{"formula": "a-InGaZnO4 model prepared by cooling at 3 K/ps", "case": "In atom (bonded to 6 O; 2.82 Å from the defect) at interstitial H (charge -1; as a hydroxyl; nearest metals Zn at 2.3 Å, Ga at 2.3 Å, In at 2.5 Å, Ga at 2.8 Å and In at 2.8 Å)", "xc": "HSE06 on r²SCAN geometries", "remark": "such values missed their lab check, which had only other elements; a learned potential made the glass; it may ionize in a larger cell; metals trap two of the electrons, and in HSE06 such forms are almost never as stable as charge +1", "¹¹⁵In NMR quadrupolar coupling parameter C_Q [MHz]": 215}
{"formula": "amorphous InZnO_x (In/Zn = 1/5)", "case": "H atom (neighbours Zn at 1.71 Å (which has 3 O), Zn at 1.72 Å (4 O); nearest O at 2.35 and 2.70 Å) at an O vacancy holding two H (charge +1; as two H on metals; the missing O was bonded to 4 Zn; nearest metals Zn at 1.8 Å, Zn at 1.9 Å, Zn at 2.3 Å, Zn at 2.4 Å and Zn at 3.1 Å)", "xc": "HSE06 on r²SCAN geometries", "remark": "a learned potential made the glass; the structure isn't a minimum in HSE06; this form is never the stable one in HSE06", "s-channel spin population in the atom's projector augmented-wave sphere [electrons]": 0.164}
{"formula": "bilayer of α-In2Se3-type Ga2Se3 (fourfold side down) midway between AbBcA BaAcB and AbBcA CbBaC stacking", "case": "stacking notation starts at the bottom, capitals mark anions", "xc": "HSE06-D3(BJ) on r²SCAN+rVV10 geometries", "remark": "not checked against measurements; sensitive to the layer spacing, which this method didn't relax", "energy relative to AbBcA BaAcB stacking [meV per unit cell]": 22.33}
{"formula": "gas-phase dissociative ionization e⁻ + NEt2 → CH3CH2NCH2⁺ + CH3 + 2 e⁻", "case": "parent molecule: diethylaminyl radical", "xc": "r²SCAN-D4//ωB97X-D3(BJ)", "remark": "not checked against measurements", "thermochemical threshold at 0 K [eV]": 9.63}
{"formula": "amorphous In-Ga-Zn oxide (In:Ga:Zn = 4:1:1)", "case": "H atom (neighbours Zn at 1.65 Å (which has 3 O), Ga at 1.74 Å (4 O); nearest O at 2.40 and 2.57 Å) at interstitial H (charge -1; as H on metal; nearest metals Zn at 1.7 Å, Ga at 1.7 Å, Zn at 2.3 Å, Zn at 2.7 Å and Ga at 3.1 Å)", "xc": "LAK on r²SCAN geometries", "remark": "such values missed their lab check, which had only other elements; a learned potential made the glass; usually not the lowest form at this charge", "C_Q(²H) [MHz]": 0.057, "EFG asymmetry parameter η": 0.66}
{"formula": "Ru(chd)(CO)3 adsorbed on Ru(0001) precovered with 5.0 O per nm²", "case": "1.59 nm² cell, chd: 1,3-cyclohexadiene", "xc": "rev-vdW-DF2", "net Bader charge of the adsorbate [e]": -1.14, "adsorption-induced work function change [eV]": -0.85, "highest-frequency harmonic mode of the adsorbate [cm^-1]": 3101}
{"formula": "amorphous Si3N4 with 4.3 NH2 and 4.3 NH per nm²", "case": "reaction RuO4 → RuO4* (in which the surface's Si-N bond parts) at a full inhibitor layer of 1,2,4-triazole (bound by triazole + NH2* → C2H2N3* + NH3; 3.4 per nm²), less one molecule per cell,, 1.16 nm² cell, gas at 10 Pa", "xc": "transition-state theory on optB88-vdW//r²SCAN+rVV10", "remark": "not checked against measurements; from a constrained structure, not a true saddle; its edge-sharing tetrahedra may be unusually reactive; one patch of a glass that a learned potential made; the slab has a lower form; with estimated vibrations", "log10(k/s⁻¹) from the adsorbed state at 250 °C": -21.7}
{"formula": "Si (silicon)", "case": "complex of a substitutional S atom and the O interstitial, charge +2, atom: S with 4 Si at 2.33 to 2.47 Å and 1 O at 2.84 Å, part of the defect", "xc": "r²SCAN ΔSCF", "remark": "such values missed their lab check, which had only other elements; one k-point can split like atoms by about 0.3 eV; less sure, as charge may have moved towards the hole", "S 2p BE shift referenced to the sulfur-on-silicon defect with charge 0 [eV]": 1.36, "final-state screening term in ΔE_B(S 2p) relative to S_Si(q = 0) [eV]": 0.19}
{"formula": "TiN(100) (clean surface)", "case": "reaction [C5H7O2]* + Ru(C6H6)(chd) → [C5H7O2]Ru(C6H6)* + chd (Ru(C6H6)(chd) = (benzene)(1,3-cyclohexadiene)ruthenium) at a full inhibitor layer of acetylacetone (enol) (bound by Hacac → C5H7O2* + ½ H2; 3.4 per nm²), A = 1.78 nm² per cell", "xc": "optB88-vdW//r²SCAN+rVV10", "remark": "not checked against measurements; from a constrained structure, not a true saddle; its electronic state is in doubt", "energy barrier with respect to the adsorbed state [eV]": 5.40}
{"formula": "gaseous NiCp2", "case": "10 Pa in 100 Pa of N2", "xc": "unimolecular rate theory on PBE0-D3(BJ)", "remark": "the same calculation in ωB97M-V missed its lab check on main-group rates", "log10 of the upper limit to the total single-step unimolecular decomposition rate in s⁻¹ at 100 °C": -27.4, "log10 of the upper limit to the total single-step unimolecular decomposition rate in s⁻¹ at 200 °C": -17.3, "log10 of the upper limit to the total single-step unimolecular decomposition rate in s⁻¹ at 300 °C": -10.8, "log10 of the upper limit to the total single-step unimolecular decomposition rate in s⁻¹ at 400 °C": -6.2, "lower-limit temperature for total one-step unimolecular decomposition at 0.01 s⁻¹ [°C]": 530}
{"formula": "single Mo atom on S-deficient freestanding monolayer GaS, one S atom removed from the top surface", "xc": "HSE06+rVV10 on r²SCAN+rVV10 geometries", "remark": "not checked against measurements; assumes that the spin changes freely", "penetration barrier through the sheet from the most stable site [eV]": 4.32}
{"formula": "Si0.5Ge0.5(100)-2×1 with one H per dimer atom, post-adsorption of 3.3 HF/nm²", "case": "removal of one surface atom as GeF4(g), surface area of 1.23 nm² per cell", "xc": "RPBE//r²SCAN+rVV10", "remark": "not checked against measurements; a rebuilt layer, which a real surface needn't reach; an upper bound; one random arrangement of the alloy", "minimum removal energy over the sites sampled, any ligands coming from the surface [eV]": 5.02}
{"formula": "freestanding Hf0.5Zr0.5O2 membrane with (111) faces and 5 cation layers, derived from the polar oIII polymorph (Pca2_1)", "case": "polar axis: c, ordering: alternate Hf/Zr planes, positive face: F⁻ added, negative face: O → F, count on each face: 2 per 45 Å² cell", "xc": "r²SCAN on r²SCAN+rVV10 geometries", "remark": "not checked against measurements; it may have no barrier to the lower form; only metastable", "vacuum level offset ΔE_vac (positive polar face minus negative polar face) [eV]": 0.12}
{"formula": "Cu at the Σ5 (210)[001] symmetric tilt grain boundary of Ir (fcc)", "case": "substitutional (Ir replaced), solute loading 3.03 atoms per nm²", "xc": "r²SCAN + Landauer transport", "remark": "this method missed its lab check on pure metals' clean boundaries; may not be converged", "solute-induced increase in specific grain boundary resistance [fΩ m²]": 0.284, "resistance–area product (RA) [fΩ m²]": 0.739, "electron reflection coefficient R (mean) [%]": 60.2, "area-normalized Landauer conductance [×10¹⁵ S/m²]": 0.8143}
{"formula": "aqueous cleavage of the Si-N bond of Si(OH)2-NH in the ring Si(OH)2NH(SiH2NH) (a cluster model of silicon nitride) by F⁻", "case": "3 additional explicit H₂O, etchant at 1 mol L⁻¹, associative reaction path", "xc": "ωB97M-V/SMD//B3LYP-D4", "remark": "this method missed its lab check; ωB97M-V's Si-N barriers are far below those from measured etch rates", "activation free energy at 25 °C (largest rise from the reactants or any earlier minimum) [kJ/mol]": 34.0, "decadic logarithm of the Eyring–Polanyi rate per bond in s⁻¹ at 25 °C with etchant at 1 mol dm⁻³": 6.8, "decimal logarithm of the second-order Eyring rate coefficient per bond in dm³ mol⁻¹ s⁻¹ at 25 °C and infinite dilution": 6.8}
{"formula": "MoCl2* → MoCl* + Cl* on Mo(110)", "xc": "r²SCAN+rVV10//rev-vdW-DF2", "remark": "the same calculation in rev-vdW-DF2 missed its lab check", "E_a from the adsorbed reactant [eV]": 0.35}
{"formula": "OH-terminated amorphous SiO2 (4.1 OH nm⁻²)", "case": "reaction [C2H3O2]* + Ru(acac)2(CO)2 → [C2H3O2]Ru(acac)2(CO)* + CO (Ru(acac)2(CO)2 = bis(acetylacetonato)dicarbonylruthenium) at a full inhibitor layer of acetic acid (bound by AcOH + OH* → C2H3O2* + H2O; 3.4 per nm²), less one molecule per cell,, 1.45 nm² surface unit cell, gas-phase pressure of 10 Pa", "xc": "transition-state theory on optB88-vdW//r²SCAN+rVV10", "remark": "not checked against measurements; an unconfirmed saddle; one patch of a glass that a learned potential made; the separated products may be too high; the slab has a lower form; with estimated vibrations", "common logarithm of the net per-site reaction rate in s⁻¹ at 150 °C, competition from other reactions ignored": -19.5, "common logarithm of the net per-site reaction rate in s⁻¹ at 250 °C, competition from other reactions ignored": -16.4, "common logarithm of the net per-site reaction rate in s⁻¹ at 350 °C, competition from other reactions ignored": -14.3}
{"formula": "4H-silicon carbide", "case": "complex of a vacancy on the Si sublattice and the H interstitial, 4H polytype, charge 0, spin 3/2, on the hexagonal site of Si, about C3v symmetry, nucleus: Si with 4 C at 1.88 to 1.89 Å, 4.61 Å from the atom with the most spin, mean of 3 alike", "xc": "DD-PBE0 on HSE06 geometries", "remark": "a state with opposed spins is lower; not HSE06's ground state", "Voronoi spin population of the atom [electrons]": 0.007}
{"formula": "cubic boron arsenide", "case": "substitutional P impurity at the B site", "xc": "r2SCAN", "number of singly occupied orbitals in the +2 charge state": 0.0, "number of singly occupied orbitals in the +1 charge state": 1, "number of singly occupied orbitals in the 0 charge state": 0.0, "on-site magnetic moment of P in the +1 charge state, integrated over the PAW sphere [μ_B]": 0.11}
{"formula": "the reaction CCHCHC* → 2 CHC* on Si-terminated NbSi2(10-12)", "xc": "harmonic transition-state theory on RPBE//rev-vdW-DF2", "log10 of the forward rate coefficient in s⁻¹ at 200 °C": -3.0, "log10 of the forward rate coefficient in s⁻¹ at 300 °C": -0.1, "log10 of the forward rate coefficient in s⁻¹ at 400 °C": 1.9, "300 °C reverse rate constant per site at unit coverages, log10(k/s⁻¹)": -1.6}
{"formula": "chromium atom replacing platinum in a free-standing 1T-PtSe2 monolayer", "xc": "HSE06", "remark": "r2SCAN+rVV10 and HSE06 give different structures; such sites, shapes and spins missed their lab check", "separation between the Cr atom and its closest neighbour, Se, for q = +1 [Å]": 2.57, "Bader charge of the Cr atom in charge state +1 [e]": 1.21}
{"formula": "gas-phase oxidative addition MoCp(CO)(NO) + H2 → MoH2Cp(CO)(NO)", "xc": "PBE0-D3(BJ)//ωB97X-D3(BJ) (ωB97X-V for some structures)", "remark": "the same calculation in ωB97M-V missed its lab check on activation energies", "transition-state enthalpy at 298 K (relative to the separated reactants, quintet path, step 2 of 2) [kJ/mol]": 180.9}
{"formula": "fluorinated silica glass (SiOF) at 7 at.% F (simulated as Si36F8O68)", "case": "reaction Si-O + HF → Si-F + H-O of one molecule with one Si-O bond, single typical site, bond length 1.62 Å, target Si coordination: 4 O, leaving O coordination: 2 Si, bond angle at O: 150°, evaluated for the reaction product", "xc": "r²SCAN+rVV10", "remark": "the glass is a bond-switching model", "net Bader charge of the silicon atom under attack [e]": 3.29, "leaving O Bader charge [e]": -1.45, "QTAIM charge of the molecule's F atom [e]": -0.85, "Bader charge q(H) of the transferred atom [e]": 0.65}
{"formula": "aqueous cleavage of the Al-O bond of [C2H8AlO8]⁺ (SMILES O=C1[O][Al+:1](<-[OH2])(<-[OH2])(<-[OH2])(<-[OH2:2])[O]C1=O, between its mapped atoms) by water", "case": "3 extra explicit H2O, pure water, water-exchange reaction", "xc": "ωB97M-V/SMD//B3LYP-D4", "remark": "this method missed its lab check; the change with temperature is unreliable; ωB97M-V's barriers on metals are below measured ones", "activation free energy at 80 °C (largest rise from the reactants or any earlier minimum) [kJ/mol]": 37.2, "per-bond log10 TST rate (rate in s⁻¹) in water alone at T = 80 °C": 7.4, "activation free energy at 160 °C (largest rise from the reactants or any earlier minimum) [kJ/mol]": 44.7, "per-bond log10 TST rate (rate in s⁻¹) in water alone at T = 160 °C": 7.6}